DFT results

Formula, Symmetry, System, Functional, max. displacement of host atoms [angstrom]
In3As2Sb, P-3m1, "Cu_{i}^0, calculated in a cell of 24 atoms", DFT-PBEsol, 0.191
Ti6WIr5, Cmmm, "V_{Ir}^0 (site 1 of 3), calculated in a cell of 36 atoms", DFT-r2SCAN, 0.104
ScInN2, Pmmm, "neutral Li interstitial, 24-atom cell", DFT-r2SCAN, 0.256
Cd2BiAsO6, Cmc2_1, "H_{i}^0, calculated in a cell of 40 atoms", DFT-r2SCAN, 0.475
PdNiGe, P4/nmm, "Ge_{Ni}^0, calculated in a cell of 24 atoms", DFT-r2SCAN, 0.280
Hg2SiS4, I-4, "V_{S}^0, calculated in a cell of 35 atoms", DFT-PBEsol, 1.303
InGa3N2As2, Cmm2, "V_{Ga}^0 (site 2 of 2), calculated in a cell of 32 atoms", DFT-r2SCAN, 1.675
CsK2InCl6, R3, "In_{i}^0, calculated in a cell of 40 atoms", DFT-HSE06, 4.374
Mg6CoSn2, P-62m, "Sn_{i}^0, calculated in a cell of 27 atoms", DFT-PBEsol, 1.442
Hf3Zr3In, P6_3/m, "B_{i}^0, calculated in a cell of 28 atoms", DFT-r2SCAN, 0.074
NbSeBr3, P2/c, "Nb_{i}^0, calculated in a cell of 40 atoms", r²SCAN+D3(BJ), 0.296
ordered ReSe0.5Te1.5, P-1, "O_{i}^0, calculated in a cell of 36 atoms", r²SCAN+rVV10, 0.235